Calculated properties

- InAl3C3 (P-6m2): DFT (LDA) density of states within about 0.4 eV of the Fermi level 0.256 states/eV per atom
- cubic Mo$_7$W (#229), tungsten-site tantalum ($\mathrm{Ta_{W}}$), site fraction 1/4: DFT-PBE density of states within about 0.4 eV of the Fermi level 0.623 states/eV per atom
- orthorhombic HfZr$_5$N$_6$ (#47), nitrogen-site phosphorus ($\mathrm{P_{N}}$) (site 4 of 4), site fraction 1/12: DFT-PBE density of states within about 0.4 eV of the Fermi level 0.326 states/eV per atom
- monoclinic Ta$_2$W$_2$CN (#10), neutral tantalum self-interstitial ($\mathrm{Ta_{i}}$), periodic cell with 24 atoms: DFT-PBEsol density of states within about 0.4 eV of the Fermi level 0.474 states/eV per atom